Task: estimate the hybrid DFT (HSE06) result for the (010) face of Fe9Ge [C2/m, no. 12] (slab thickness = 7.9 Å) (remark: doubtful: it includes the strain energy of another functional's geometry).
Answer: surface energy per unit area 1.9 J/m2

Q: What does r2SCAN+D3(BJ) give for the (100) face of disodium cyanamide (Na2CN2) [C2/m, no. 12] (slab thickness = 9.5 Å)?
A: The surface energy per unit area is 0.8 J/m2.

Q: What does hybrid DFT (HSE06) give for the (100) face of CsHO [Pnma, no. 62] (slab thickness = 11.0 Å)?
A: The surface energy per unit area is 0.2 J/m2.

Task: estimate the DFT (r2SCAN) result for the (100) face of ditantalum silicide (Ta2Si) [I4/mcm, no. 140] (slab thickness = 15.3 Å).
Answer: surface energy per unit area 3.4 J/m2

Task: estimate the DFT (r2SCAN) result for the (11-20) face of PdPt2NiGe2 [P3m1, no. 156] (slab thickness = 6.0 Å).
Answer: surface energy per unit area 1.5 J/m2

Q: What does DFT (PBEsol) give for the (11-20) surface of Ga3AlN4 [R3m] (6.3 Å film)?
A: The surface energy per unit area is 2.0 J/m2.

Task: estimate the DFT (LDA) result for the (100) face of CaIrSn3 [I4mm, no. 107] (slab thickness = 7.1 Å) (remark: doubtful: it includes the strain energy of another functional's geometry).
Answer: surface energy per unit area 0.9 J/m2

Task: estimate the MS0 result for the (0001) face of tantalum (Ta) [P6_3/mmc, no. 194] (slab thickness = 13.7 Å) (remark: doubtful: it includes the strain energy of another functional's geometry).
Answer: surface energy per unit area 3.6 J/m2
When Ta (bcc, Im-3m) is measured, the mean surface energy is 2.9 J/m² (best value, extrapolated to 0 K).